First-principles data

Formula	System	Method	Remark	Result
aqueous cleavage of the Ge-O bond of Ge(OH)3-OSiH3 (a cluster model of SiGe's oxide) by water (helped by NH3)	extra explicit waters: 3, etchant: 1 M, mechanism: associative	ωB97M-V/C-PCM//B3LYP-D4	this method missed its lab check	largest free energy barrier at 25 °C measured from the reactants or any preceding minimum 42.5 kJ/mol; log10 of the Eyring rate constant per bond (s⁻¹) at 25 °C and 1 M etchant 5.3
Si–O hydrolysis (cluster: SiF₃-OSi(OH)₃, model for: SiO₂, reagent and solvent: water)	extra explicit H2O: 3, medium: pure water, mechanism: associative	ωB97M-V/SMD//B3LYP-D4	this method missed its lab check	largest free energy barrier at 25 °C measured from the reactants or any preceding minimum 27.2 kJ/mol; log10 k (Eyring, per bond, k in s⁻¹, 25 °C, pure water) 8.0
the aqueous cleavage of the Ta-O bond of TaO(OH)2-OTaO(OH)2 (a cluster model of Ta2O5) by H3PO4	3 further explicit waters, etchant at 1 mol/L, a path on which the metal first binds the new group	LC-ωPBE-D3(BJ)/SMD//B3LYP-D4	this method missed its lab check; the metal has fewer neighbors than in many solids, so may react far more easily than its film; the metal may hold too few waters; ωB97M-V's barriers on metals are below measured ones; forms with a further bridge, which can be much lower, were left out	Gibbs free energy barrier at 25 °C (largest rise from the reactants or any preceding minimum, including off-path minima) 59.5 kJ/mol; log10 of the Eyring rate constant per bond (s⁻¹) at 25 °C and 1 M etchant 2.4
the aqueous cleavage of the Si-O bond of Si(OH)3-OAs(OH)2 (a cluster model of arsenic-doped oxide) by water	3 further explicit waters, in pure water, associative path	ωB97M-V/C-PCM//B3LYP-D4	this method missed its lab check	largest free energy barrier at 25 °C measured from the reactants or any preceding minimum 85.9 kJ/mol; log10 k (Eyring, per bond, k in s⁻¹, 25 °C, pure water) -2.3
aqueous oxidation of the Si-Si bond of Si(OH)F-Si on an edge of a ten-atom cage cut from silicon and capped with H, as on a (100) face (a cluster model of silicon) by peracetic acid	reactants plus 3 explicit H2O, etchant conc. 1 M, multistep oxidative route	r²SCAN-D4/SMD//B3LYP-D4	this method missed its lab check	largest free energy barrier at 25 °C measured from the reactants or any preceding minimum 38.2 kJ/mol; log10 of the Eyring rate constant per bond (s⁻¹) at 25 °C and 1 M etchant 6.1
the aqueous cleavage of the Si-H bond of SiH(SiH3)2-H (a cluster model of silicon) by HF2⁻	no further explicit waters, etchant at 1 mol/L, associative path	ωB97M-V/C-PCM//B3LYP-D4	this method missed its lab check; with so few waters the separated reactants lie too high, so the etchant seems too reactive	largest free energy barrier at 25 °C measured from the reactants or any preceding minimum 77.4 kJ/mol; log10 of the Eyring rate constant per bond (s⁻¹) at 25 °C and 1 M etchant -0.8
aqueous cleavage of the Si-Si bond of Si(OSiH3)(SiH3)(OH)-SiH3 (a cluster model of silicon with oxygen) by HF2⁻	extra explicit waters: 3, etchant: 1 M, mechanism: associative	ωB97M-V/SMD//B3LYP-D4	this method missed its lab check	largest free energy barrier at 25 °C measured from the reactants or any preceding minimum 47.6 kJ/mol; log10 of the Eyring rate constant per bond (s⁻¹) at 25 °C and 1 M etchant 4.5; Eyring log(k2/M⁻¹ s⁻¹) per bond at 25 °C and infinite dilution 4.5
the aqueous cleavage of the Ge-O bond of Ge(OH)3-OGe(OH)3 (a cluster model of GeO2) by HCl	3 further explicit waters, etchant at 1 mol/L, its parts already together, associative path	PBE0-D3(BJ)/SMD//B3LYP-D4	this method missed its lab check	largest free energy barrier at 25 °C measured from the reactants or any preceding minimum 26.8 kJ/mol; log₁₀(k_TST/s⁻¹) per bond (25 °C, [preassociated etchant] = 1 M) 8.1
cleavage of the Ge–H bond in the SiGe cluster model GeH(SiH₃)₂–H by HF in aqueous solution	adduct-free direct pathway, 1 M etchant, 3 added explicit waters	LC-ωPBE-D3(BJ)/SMD//B3LYP-D4	this method missed its lab check; ωB97M-V's barriers for Ge and SiGe are far above those from measured etch rates	largest free energy barrier at 25 °C measured from the reactants or any preceding minimum 150.5 kJ/mol; log10 of the Eyring rate constant per bond (s⁻¹) at 25 °C and 1 M etchant -13.6
Si(SiH₃)(SnH₃)(OH)-H + CH3CO3H reaction in water (Si-H bond oxidation, SiGeSn cluster model)	reactants plus 3 explicit H2O, etchant conc. 1 M, multistep oxidative route	r²SCAN-D4/SMD//B3LYP-D4	this method missed its lab check	largest free energy barrier at 25 °C measured from the reactants or any preceding minimum 57.1 kJ/mol; log10 of the Eyring rate constant per bond (s⁻¹) at 25 °C and 1 M etchant 2.8
the aqueous cleavage of the Sb-O bond of Sb(OH)2-OSb(OH)2 (a cluster model of the native oxide of a III-V compound of Sb) by F⁻	3 further explicit waters, etchant at 1 mol/L, associative path	LC-ωPBE-D3(BJ)/SMD//B3LYP-D4	this method missed its lab check	largest free energy barrier at 25 °C measured from the reactants or any preceding minimum 68.1 kJ/mol; log10 of the Eyring rate constant per bond (s⁻¹) at 25 °C and 1 M etchant 0.9
breaking of the Si-O bond in a cluster model of SiO₂, Si(OH)₂F-OSi(OH)₃, on reaction with OH⁻ in the aqueous phase	extra explicit waters: 6, etchant: 1 M, mechanism: associative	ωB97M-V/C-PCM//B3LYP-D4	this method missed its lab check	largest free energy barrier at 25 °C measured from the reactants or any preceding minimum 46.1 kJ/mol; log10 of the Eyring rate constant per bond (s⁻¹) at 25 °C and 1 M etchant 4.7
reaction of HF with GaCl₂(H₂O)–PH₂ (model compound for GaP) that cleaves the Ga–P linkage in aqueous solution	3 additional explicit H₂O, etchant at 1 mol L⁻¹, path starting with binding of the new group at the metal center	ωB97M-V/C-PCM//B3LYP-D4	this method missed its lab check; the metal has fewer neighbors than in many solids, so may react far more easily than its film; the metal may hold too few waters; ωB97M-V's barriers on metals are below measured ones	largest free energy barrier at 25 °C measured from the reactants or any preceding minimum 39.7 kJ/mol; log10 of the Eyring rate constant per bond (s⁻¹) at 25 °C and 1 M etchant 5.8
AcOOH oxidation in aqueous medium of the Ge–Si bond in a cluster mimicking SiGe beneath a native oxide film (Ge(OSiH₃)₃-SiH₃)	reactants plus 3 explicit H2O, etchant conc. 1 M, multistep oxidative route	r²SCAN-D4/SMD//B3LYP-D4	this method missed its lab check; ωB97M-V's barriers for Ge and SiGe are far above those from measured etch rates	largest free energy barrier at 25 °C measured from the reactants or any preceding minimum 38.3 kJ/mol; log10 of the Eyring rate constant per bond (s⁻¹) at 25 °C and 1 M etchant 6.1
F⁻-mediated splitting of B(OH)₂-NHSiH₃ (SiBN model cluster) at its B–N bond under aqueous conditions	explicit solvation by 3 further H2O, 1 mol dm⁻³ etchant, associative mechanism as an alternative to the lowest route found	LC-ωPBE-D3(BJ)/SMD//B3LYP-D4	this method missed its lab check	largest free energy barrier at 25 °C measured from the reactants or any preceding minimum 89.4 kJ/mol
oxidative attack by peroxyacetic acid on the Ge–H bond of Ge(OH)₃-H in aqueous medium	reactants plus 3 explicit H2O, etchant conc. 1 M, multistep oxidative route	ωB97M-V/C-PCM//B3LYP-D4	this method missed its lab check; B3LYP-D4 and ωB97M-V disagree, so the saddle may be misplaced; probably too high, as this functional overestimates saddles with a long O-O bond; ωB97M-V's barriers for Ge and SiGe are far above those from measured etch rates	largest free energy barrier at 25 °C measured from the reactants or any preceding minimum 137.6 kJ/mol; log10 of the Eyring rate constant per bond (s⁻¹) at 25 °C and 1 M etchant -11.3
In–N hydrolysis (cluster: InCl₂(H₂O)-NH₂, model for: InN, reagent and solvent: water)	+3 explicit H2O, pure H2O, hydrolysis	PBE0-D3(BJ)/SMD//B3LYP-D4	this method missed its lab check; the metal has fewer neighbors than in many solids, so may react far more easily than its film; the metal may hold too few waters; ωB97M-V's barriers on metals are below measured ones	largest free energy barrier at 25 °C measured from the reactants or any preceding minimum 51.5 kJ/mol; log10 k (Eyring, per bond, k in s⁻¹, 25 °C, pure water) 3.8
the aqueous oxidation of the Si-H bond of Si(BH3⁻)(SiH3)(OH)-H (a cluster model of silicon with boron) by H2O2	3 further explicit waters, etchant at 1 mol/L, one-step oxidation	ωB97M-V/C-PCM//B3LYP-D4	this method missed its lab check; B3LYP-D4 and ωB97M-V disagree, so the saddle may be misplaced; probably too high, as this functional overestimates saddles with a long O-O bond	largest free energy barrier at 25 °C measured from the reactants or any preceding minimum 138.9 kJ/mol; log10 of the Eyring rate constant per bond (s⁻¹) at 25 °C and 1 M etchant -11.5
Ge–Ge oxidation in Ge(GeH₃)(OH)₂–GeH₃ (Ge cluster model) by CH3CO3H(aq)	reactants plus 3 explicit H2O, etchant conc. 1 M, multistep oxidative route	LC-ωPBE-D3(BJ)/SMD//B3LYP-D4	this method missed its lab check; ωB97M-V's barriers for Ge and SiGe are far above those from measured etch rates	largest free energy barrier at 25 °C measured from the reactants or any preceding minimum 136.3 kJ/mol; log10 of the Eyring rate constant per bond (s⁻¹) at 25 °C and 1 M etchant -11.1
aqueous cleavage of the Si-O bond of SiF-O at a corner of the cage Si4O6, whose other corners bear H (a cluster model of SiO2) by HF	explicit solvation by 3 further H2O, 1 mol dm⁻³ etchant, associative mechanism as an alternative to the lowest route found	ωB97M-V/SMD//B3LYP-D4	this method missed its lab check; rough, as a constrained structure stands in for a saddle	largest free energy barrier at 25 °C measured from the reactants or any preceding minimum 39.3 kJ/mol
Si–N bond cleavage by H₃PO₄ together with H₃O⁺ in the silicon nitride cluster model Si(NHSiH₃)₂F-NHSiH₃ in aqueous solution	extra explicit H2O: 3, etchant: 1 mol/L, preassociated, mechanism: associative, path: alternative to lowest found	PBE0-D3(BJ)/SMD//B3LYP-D4	this method missed its lab check; ωB97M-V's Si-N barriers are far below those from measured etch rates	largest free energy barrier at 25 °C measured from the reactants or any preceding minimum 34.6 kJ/mol
aqueous-phase hydrolysis by H2O of the Si–O bond of the SiO_xN_y model cluster Si(NH₂)(OH)₂-OSiH₃	extra explicit H2O: 3, medium: pure water, mechanism: associative	PBE0-D3(BJ)/SMD//B3LYP-D4	this method missed its lab check; probably overstates the barrier, as another protonated group would leave first	largest free energy barrier at 25 °C measured from the reactants or any preceding minimum 65.5 kJ/mol; log10 k (Eyring, per bond, k in s⁻¹, 25 °C, pure water) 1.3
aqueous cleavage of the Si-O bond of Si((CH2)3NH2)(OH)2-OSiH3 (a cluster model of a low-k film or a silane's monolayer) by HF with H3O⁺	extra explicit H2O: 3, etchant: 1 mol/L, preassociated, mechanism: associative	r²SCAN-D4/SMD//B3LYP-D4	this method missed its lab check	largest free energy barrier at 25 °C measured from the reactants or any preceding minimum 44.1 kJ/mol; log₁₀(k_TST/s⁻¹) per bond (25 °C, [preassociated etchant] = 1 M) 5.1
the aqueous cleavage of the Si-O bond of Si(OH)F2-OSiH3 (a cluster model of SiO2) by acetic acid	3 further explicit waters, etchant at 1 mol/L, associative path	r²SCAN-D4/SMD//B3LYP-D4	this method missed its lab check	largest free energy barrier at 25 °C measured from the reactants or any preceding minimum 71.4 kJ/mol; log10 of the Eyring rate constant per bond (s⁻¹) at 25 °C and 1 M etchant 0.3